Computed values

Within r²SCAN+rVV10, one H2 molecule in amorphous Si₄₄N₆₂H₂₆ (a model of SiN:H at 20 at.% H concentration) (remark: not checked against measurements; the glass is a bond-switching model) is found to have a median lowest-site insertion energy E_ins (5 cells, free-gas reference, negative = bound) of -0.07 eV and a ZPE-corrected solution energy at the most stable site (relative to the free gas, negative if bound, median of 5 cells) of 0.02 eV.
Within r²SCAN+rVV10, one HCl molecule in hydrogenated amorphous silicon carbonitride (a-SiCN:H, 21 at.% H, Si₄₆N₃₂C₂₆H₂₈ cell) (remark: not checked against measurements; the glass is a bond-switching model; for the intact gas, which may also react with the glass; in some cells counted from a lower form of the glass) is found to have a median lowest-site insertion energy E_ins (5 cells, free-gas reference, negative = bound) of -0.58 eV and a ZPE-corrected solution energy at the most stable site (relative to the free gas, negative if bound, median of 5 cells) of -0.54 eV.
Within r²SCAN+rVV10, one HCl molecule in hydrogenated amorphous silicon carbonitride (a-SiCN:H, 39 at.% H, Si₃₆N₂₂C₂₈H₅₄ cell) (remark: not checked against measurements; the glass is a bond-switching model; for the intact gas, which may also react with the glass) is found to have a median lowest-site insertion energy E_ins (5 cells, free-gas reference, negative = bound) of -0.47 eV and a ZPE-corrected solution energy at the most stable site (relative to the free gas, negative if bound, median of 5 cells) of -0.43 eV.
One He atom in amorphous HfO2 was studied in r²SCAN on r²SCAN+rVV10 geometries (remark: not checked against measurements; a learned potential made the glass), where its median lowest-site insertion energy E_ins (5 cells, free-gas reference, negative = bound) equals 0.28 eV.
Within PBE0-D3(BJ) on r²SCAN+rVV10 geometries, one HCl molecule in carbon-doped oxide (SiCOH) with two CH3 for every three Si (amorphous Si₂₇C₁₈O₄₅H₅₄ model) (remark: not checked against measurements; the glass is a bond-switching model) is found to have a median lowest-site insertion energy E_ins (5 cells, free-gas reference, negative = bound) of -0.42 eV.
One H2O molecule in amorphous Si₄₄O₆₆ cell representing SiOₓ at x = 1.5 was studied in r²SCAN on r²SCAN+rVV10 geometries (remark: not checked against measurements; the glass is a bond-switching model), where its median lowest-site insertion energy E_ins (5 cells, free-gas reference, negative = bound) equals -0.46 eV.
One N2 molecule in Si₃N₄ (amorphous) was studied in rev-vdW-DF2 on r²SCAN+rVV10 geometries (remark: not checked against measurements; a learned potential made the glass; for the intact gas, which may also react with the glass), where its median lowest-site insertion energy E_ins (5 cells, free-gas reference, negative = bound) equals 1.23 eV.
One H2 molecule in hydrogenated amorphous silicon carbide (SiC:H) with 42% H (modelled as Si40C44H60) was studied in r²SCAN+rVV10 (remark: not checked against measurements; the glass is a bond-switching model), where its median lowest-site insertion energy E_ins (5 cells, free-gas reference, negative = bound) equals -0.11 eV and its ZPE-corrected solution energy at the most stable site (relative to the free gas, negative if bound, median of 5 cells) equals -0.04 eV.
Within r²SCAN on r²SCAN+rVV10 geometries, one CO2 molecule in hydrogenated amorphous Si network (H₁₂Si₁₀₈) in which 10% of the atoms are H (remark: not checked against measurements; a learned potential made the glass; for the intact gas, which may also react with the glass) is found to have a median lowest-site insertion energy E_ins (5 cells, free-gas reference, negative = bound) of 0.20 eV.
Within r²SCAN on r²SCAN+rVV10 geometries, one HF molecule in Si₃₆F₈O₆₈ model of FSG (SiOF) containing 7 atom % F (remark: not checked against measurements; the glass is a bond-switching model) is found to have a median lowest-site insertion energy E_ins (5 cells, free-gas reference, negative = bound) of -0.34 eV.
Within rev-vdW-DF2 on r²SCAN+rVV10 geometries, one HF molecule in PSG with a cation fraction P/(P + Si) of 1/9 (model Si₃₂P₄O₇₄) (remark: not checked against measurements; the glass is a bond-switching model) is found to have a median lowest-site insertion energy E_ins (5 cells, free-gas reference, negative = bound) of -0.66 eV.
One HCl molecule in Si₂₂C₂₂O₃₃H₆₆ supercell representing low-k OSG (SiCOH) with one terminal methyl per Si was studied in rev-vdW-DF2 on r²SCAN+rVV10 geometries (remark: not checked against measurements; the glass is a bond-switching model), where its median lowest-site insertion energy E_ins (5 cells, free-gas reference, negative = bound) equals -0.39 eV.